{"formula": "Mg4STe3", "sg": "P-4m2, No. 115", "case": "+0.75% biaxial strain in the (001) plane", "xc": "PBE", "a-axis lattice constant [Å]": 4.512, "lattice parameter c [Å]": 12.29, "mass density [g cm⁻³]": 3.400, "⟨d_NN⟩ [Å]": 2.702, "minimum first-shell distance around S [Å]": 2.541, "longest S–X distance (X = first-shell neighbor) [Å]": 2.541}
{"formula": "SnSi2", "sg": "I-4m2", "xc": "PBE", "polycrystalline shear modulus in the Voigt-Reuss-Hill approximation [GPa]": 42.96, "Hill Young's modulus E_H [GPa]": 105.5, "single-crystal elastic constant C11 [GPa]": 128.2, "single-crystal elastic constant C12 [GPa]": 22.17, "single-crystal elastic constant C13 [GPa]": 43.21}
{"formula": "HfZr2N3", "sg": "C2/c", "xc": "SevenNet-l3i5 (machine-learned potential)", "polycrystalline shear modulus in the Voigt-Reuss-Hill approximation [GPa]": 122.3, "Hill Young's modulus E_H [GPa]": 315.6, "maximum phonon frequency at Γ (simulation cell) [cm⁻¹]": 490.2, "energy relative to the Immm ordering [meV per atom]": -0.133, "Poisson's ratio (Voigt–Reuss–Hill average)": 0.290, "polycrystalline longitudinal sound velocity [km s⁻¹]": 6.687}
{"formula": "InAlAsSb", "sg": "P3m1, No. 156", "case": "on the lattice of GaAlAsSb", "xc": "RPBE", "computed bandgap energy [eV]": 0.00}
{"formula": "wurtzite BeTe", "sg": "P63mc", "case": "-0.75% biaxial strain in the (0001) plane", "xc": "PET-OMat-S (machine-learned potential)", "V/N [A^3/atom]": 22.5}
{"formula": "HfZrVN3", "sg": "Imm2, No. 44", "xc": "PBE", "remark": "doubtful: it includes the strain energy of another functional's geometry", "E_form [eV atom⁻¹]": -1.44}
{"formula": "Sb2TiScO6", "sg": "Pmm2, No. 25", "xc": "PBEsol", "average DOS within approximately ±0.2 eV of the Fermi level [states/eV per atom]": 0.266, "spin polarisation near the Fermi level [%]": 54.53, "largest local magnetic moment (spin contribution) [Bohr magnetons]": 0.366}
{"formula": "BaCaYTaO6", "sg": "F-43m", "xc": "WC", "m_e* [m_0]": 0.59}
{"formula": "Ir2ZnB2", "sg": "I4/mmm", "xc": "revPBE", "remark": "without LO-TO splitting", "ω_max(Γ) [cm⁻¹]": 700}
{"formula": "Cs4V2S5", "sg": "Cm, No. 8", "case": "-1.6% biaxial strain in the (010) plane", "xc": "PET-OMat-S (machine-learned potential)", "V/N [A^3/atom]": 42.6}
{"formula": "B2 CsI", "xc": "PBE", "polycrystalline shear modulus in the Voigt-Reuss-Hill approximation [GPa]": 8.08, "Hill Young's modulus E_H [GPa]": 20.51, "single-crystal elastic constant C11 [GPa]": 27.67, "single-crystal elastic constant C12 [GPa]": 8.41, "single-crystal elastic constant C44 [GPa]": 7.18, "measured": "shear modulus = 7.3 GPa (CsCl type), Young's modulus = 18 GPa (cubic, 293 K, polycrystal average from single-crystal data), C11 = 24.5 GPa (single crystal, 293 K, ultrasonic), C12 = 6.61 GPa (CsCl type, single crystal, 298 K), C44 = 6.2 GPa (single crystal, 298 K, adiabatic)"}
{"formula": "Nb3WSi2", "sg": "C2, No. 5", "xc": "PET-MAD-S 1.6 (machine-learned potential)", "V/N [A^3/atom]": 15.8}